DFT results

* hexagonal TaSi₂ [P6₂22], interstitial Si (Siᵢ): LAK + defect scattering theory (remark: not checked against measurements) Δρ_0,avg/c in the dilute limit 49.2 μΩ cm per at.%
* dissociation of CF₂ClBr into CFClBr and F in the gas phase: r²SCAN-D4//ωB97X-D3(BJ) (remark: not checked against measurements) 0 K bond dissociation energy 4.73 eV
* gas-phase dissociative electron attachment e⁻ + W(vinyl)F5 → W(vinyl)F4 + F⁻: PBE0-D3(BJ)//ωB97X-D3(BJ) (remark: not checked against measurements) reaction threshold energy from thermochemistry at 0 K 0.87 eV
* the reactant complex of the gas-phase ligand exchange RuF5 + Si2H6 → RuHF4 + SiH3SiH2F, quartet: ωB97X-D3(BJ) entropy relative to the separated reactants at 298 K and 1 bar -151.6 J/(mol K), internuclear distance R(Ru–Si) of the additional bond between the two reactant fragments 3.03 Å, Mayer bond index of the additional Ru–Si bond joining the two reactants 0.23, net charge of the first reactant fragment from Hirshfeld population analysis -0.19 e, fragment spin population of reactant 1 3.01
* gas-phase dissociative electron attachment e⁻ + TeH(NEtMe) → Te(NEtMe)⁻ + H: r²SCAN-D4//ωB97X-D3(BJ) (remark: not checked against measurements) reaction threshold energy from thermochemistry at 0 K 0.85 eV
* H-covered InP(001)-2×2, neutral Zn atom on In's site, one H on each dimer, 1.39 nm² cell: r²SCAN+rVV10 (remark: this method missed its lab check; a carrier lies partly on the slab's underside) segregation energy from the tenth atomic layer to the second atomic layer (negative if favourable) -0.11 eV, segregation energy from the tenth atomic layer to the fourth atomic layer (negative if favourable) -0.17 eV, segregation energy from the tenth atomic layer to the sixth atomic layer (negative if favourable) -0.04 eV, segregation energy from the tenth atomic layer to the eighth atomic layer (negative if favourable) -0.03 eV
* gas-phase reaction Si(NHEt)(NMe2)3 → SiH(NMe2)3 + HN=CHMe: transition-state theory on ωB97M(2)//PBE0-D3(BJ) (remark: not checked against measurements) base-10 logarithm of the high-pressure limiting rate constant (in s⁻¹) at 200 °C -22.9, base-10 logarithm of the high-pressure limiting rate constant (in s⁻¹) at 300 °C -16.7, base-10 logarithm of the high-pressure limiting rate constant (in s⁻¹) at 400 °C -12.3
* orthorhombic TiSi₂ [Fddd], free-standing 0.41 nm thick (010) film, with a the shortest axis and c the longest, 6 atomic layers, both faces Si-terminated and cut 0.72 Å above the next Ti layer, 300 K, current along [100]: PBEsol on rescaled r²SCAN geometries (remark: not checked against measurements; partly reconstructed from the ideal cut; very sensitive to the Fermi level) ballistic conductance normalised to width 1.22 G₀/nm, ballistic conductance normalised to cross-sectional area 0.231 ×10¹⁵ S/m², ballistic conductance per unit area relative to bulk 0.343, (σ/τ)/(σ/τ)_bulk at equal constant τ 0.109
* a-InGaZnO₄ (cooling rate 270 K/ps), Zn atom (bonded to 4 O; to 5 O without the defect; 3.71 Å from the defect) at an O vacancy (charge 0; the missing O was bonded to 1 In, 1 Ga and 1 Zn; nearest metals Zn at 1.3 Å, Ga at 2.0 Å, In at 2.4 Å, Ga at 3.2 Å and Ga at 3.5 Å): DFT-r2SCAN (remark: not checked against measurements; a learned potential made the glass; with the core hole its sign may differ) initial-state Zn 1s core-level shift (CLS) from the mean Zn binding energy in the defect-free film 0.20 eV, initial-state ΔBE(Zn 1s) vs. the same atom without the defect 0.44 eV
* interstitial Mo in p-OSG (SiCOH), CH3/Si = 2/3, charge 0, mean over cells' lowest sites: DFT-r2SCAN (remark: the glass is a bond-switching model) Bader effective charge of Mo, positive for electron loss 1.00 e, total magnetization 4 μB
* bare Ir(111), C atom (in C14H17Ru; bonded to H and C, and to 2 Ir of the surface) of reacted Ru(EtCp)2 (split into C14H17Ru (on Ir) and H (on Ir)), coverage 0.98 per nm²: r²SCAN+rVV10 (remark: other products may be lower) carbon–hydrogen bond length 1.09 Å, internuclear distance of the carbon-carbon bond 1.47 Å, distance from C to the nearest surface Ir atom 2.06 Å, maximum C–Ir bond distance to the substrate 2.09 Å, height above the topmost non-hydrogen atom of the adsorbate-free surface 1.7 Å
* C [Fd-3m], In on C's site, charge +1, 2 unpaired electrons, no free-carrier scattering: HSE06 (partly with r²SCAN force constants) + T-matrix and Boltzmann transport (remark: the same calculation in r2SCAN missed its lab check on dopants that give free carriers; leaves out scattering by the defect's spin or reorientation; rough, as its spin state depends on the k-points) κ_lat(300 K) at a defect concentration of 1×10¹⁷ cm⁻³ 2560 W m-1 K-1, phonon thermal conductivity at 300 K and a defect density of 1 × 10¹⁸ cm⁻³ 2270 W m-1 K-1, phononic thermal conductivity at 300 K with 1 × 10¹⁹ defects per cubic centimetre 1340 W m-1 K-1, lattice thermal conductivity at 300 K for a defect concentration of 1 × 10²⁰ cm⁻³ 395 W m-1 K-1